Task: estimate the r2SCAN result for Sn on Si's site next to a vacancy of O in alpha-quartz SiO2 (P3221) (charge +2, atom: O with 3 Si at 1.77 to 1.84 Å, 1.8 Å from the defect).
Answer: ground-state q_Bader(O) -1.65 e and defect-induced change in the Bader charge on oxygen -0.03 e

Task: estimate the PBEsol on HSE06 geometries result for a nitrogen–nitrogen defect pair (N_O–N_O) in α-alumina (charge -1, spin 1/2, about C1 symmetry, nucleus: N with 4 Al at 1.87 to 1.99 Å, part of the defect and with the most spin).
Answer: a_iso(¹⁴N) 15.6 MHz, b(¹⁴N) in A∥ = a + 2b 25.8 MHz, ¹⁴N NQCC 3.72 MHz and net unpaired spin inside the atomic Voronoi polyhedron 0.536 electrons

Q: What does PBE0-D3(BJ)//ωB97X-D3(BJ) give for the gas-phase dissociative ionization e⁻ + Ir(hfac)(cod) → Ir(cod)⁺ + hfac + 2 e⁻ (cod: 1,5-cyclooctadiene, hfac: hexafluoroacetylacetonato) (remark: not checked against measurements)?
A: The thermodynamic threshold (T = 0 K) is 11.18 eV.

Task: estimate the rev-vdW-DF2 result for an adlayer of chd on Ru(10-11) (0.93 nm² cell, chd: 1,3-cyclohexadiene) (remark: a forced packing, past saturation).
Answer: work function at an adsorbate density of 4.3 nm⁻² 3.48 eV and adsorbate Bader charge, averaged over the adlayer, at 4.3 adsorbates/nm² -0.48 e

Q: What does HSE06 ΔSCF give for an O atom (bonded to 2 Si at 1.61 to 1.68 Å with an angle of 131°; 3.1 Å from the defect's centre; 1.5 Å into the amorphous SiO2 from the interface) at a Si dangling bond (backed by three Si, a centre of the Pb family) (charge -1; 0.7 Å into the Si from the interface) in a stack of SiO2 on Si(001) (model 3) (remark: atoms' shifts narrowly missed their lab check; one small model of the interface)?
A: The O 1s chemical shift relative to the same atom in the absence of the defect is -0.71 eV.

Task: estimate the rev-vdW-DF2 result for the surface dissociation step SiH2Cl* + * → SiH2* + Cl* on Ni/Si-terminated NiSi(111).
Answer: r(Si···Cl) of the scissile bond in the transition structure 2.72 Å, ν‡ (magnitude of the imaginary frequency, fixed slab) 141 1/cm, net QTAIM charge on the adsorbate in the transition state -0.25 e and zero-point energy contribution to the forward activation barrier -0.03 eV

Task: estimate the rev-vdW-DF2 result for loss of one F atom from adsorbed SiFI to the surface, forming SiI* and F*, on Si-terminated CoSi2(111).
Answer: r(F···Si) of the scissile bond in the transition structure 2.32 Å, ν‡ (magnitude of the imaginary frequency, fixed slab) 133 1/cm, net QTAIM charge on the adsorbate in the transition state -0.49 e and zero-point energy contribution to the forward activation barrier -0.03 eV

Q: What does HSE06 on r²SCAN geometries give for an O atom (of a hydroxyl; neighbours Ga at 1.85 Å (which has 4 O), Ga at 1.97 Å (5 O); H at 1.019 Å; 1.02 Å from the defect) at interstitial H (charge -1; as a hydroxyl; nearest metals Ga at 2.5 Å, Ga at 2.5 Å, Ga at 2.7 Å, Ga at 3.0 Å and Ga at 3.1 Å) in amorphous indium-gallium oxide (1:5 In:Ga) (remark: such values missed their lab check; a learned potential made the glass; metals trap two of the electrons, and in HSE06 such forms are almost never as stable as charge +1; includes a lasting rearrangement of the glass)?
A: The ¹⁷O C_Q is 6.73 MHz and the quadrupolar asymmetry parameter η_Q is 0.41.

Task: estimate the HSE06 result for a regular O atom near the interface of amorphous Al2O3 on amorphous InGaZnO4 (1.2 Å into the amorphous Al2O3 from interface 1, total charge +1, reaction: O-H → H on another O, sought towards the channel's middle) (remark: one path at one site in one model; the products have a lower arrangement; not checked against measurements).
Answer: energy of the transition state relative to the final state 1.04 eV and reaction energy (negative = exothermic) -0.75 eV

Q: What does harmonic transition-state theory on optB88-vdW//rev-vdW-DF2 give for the reaction SiClF* → SiCl* + F* on Si-terminated Mo3Si(110) (remark: the same calculation in rev-vdW-DF2 missed its lab check on barriers)?
A: The log10(k_1/s⁻¹), forward step, T = 200 °C is 5.3, the log10(k_1/s⁻¹), forward step, T = 300 °C is 6.6, the log10(k_1/s⁻¹), forward step, T = 400 °C is 7.5 and the log10 of the reverse rate coefficient in s⁻¹ per surface site at 300 °C, for unit coverages of the reacting species is 7.5.

Q: What does HSE06-D3(BJ)//r²SCAN+rVV10 give for the reaction [C4H9S]* + HfCp2Cl2 → Cl* + [C4H9S]Hf(C5H5)2Cl (HfCp2Cl2 = dichlorobis(cyclopentadienyl)hafnium) at a full inhibitor layer of butanethiol (bound by BuSH + OH* → C4H9S* + H2O; 3.3 per nm²), less one molecule per cell, on amorphous HfO2 with 6.7 OH per nm² (1.19 nm² cell) (remark: not checked against measurements; from a constrained structure, not a true saddle; one patch of a glass that a learned potential made; the constraint may raise the top; the products lie above the transition state)?
A: The ΔE‡ relative to the separated reactants is -0.03 eV.

Task: estimate the r²SCAN on r²SCAN+rVV10 geometries result for a C atom (in C3H9Si; bonded to 3 H and Si; one of 3 alike) of the adsorbed product of the step Si-H* + SiMe3(NMe2) → Si-SiMe3* + HNMe2 on 4H-SiC(0001), with one H on each top Si atom (coverage 1.02 per nm²) (remark: the product may have lower forms).
Answer: ground-state partial charge on C from Bader analysis -0.72 e, C Bader charge (core-hole state, incl. hole charge) -1.40 e and adsorbate Bader electron gain in the core-hole state (overstates charge transfer) 0.36